Calculated properties

DFT-LDA gives the point defect $\mathrm{Os_{Fe}}$ in CuAl2-type iron digermanide (1 in 8) (remark: doubtful: it includes the strain energy of another functional's geometry) a substitutional energy of 0.79 eV.
HSE gives the point defect $\mathrm{I_{Te}}$ (next to 1 Hg and 3 Zn) in Zn$_{3}$HgSeTe$_{3}$ in P3m1 (1 in 12) a substitutional energy of 1.20 eV.
MACE-MPA-0 (machine-learned potential) predicts that the point defect $\mathrm{Se_{As}}$ in ZnPdLa$_{2}$As$_{2}$O$_{2}$ in P$\bar{4}$m2 (1 in 8) has a substitutional energy of -0.96 eV.
HSE gives the point defect $\mathrm{Au_{Ni}}$ in Al$_{3}$NiY$_{3}$ in P$\bar{1}$ (1 in 4) a substitutional energy of -1.01 eV.